| formula | space group | case | functional | result |
|---|---|---|---|---|
| Ba2F2ClI | P4mm | - | DFT-r2SCAN | average volume per atom 27.4 Å³/atom |
| Li2RuSb2 | Cmcm | (010) slab, 21.0 Å thin film | DFT (LDA) | work function φ 3.89 eV |